DFT results

rhombohedral KTlBr₂ [R3̄m] | N12 | bulk modulus: 15 GPa
hexagonal NiCoPd₃Al [P6̄m2] | DFT-PBEsol | formation energy: -0.23 eV per atom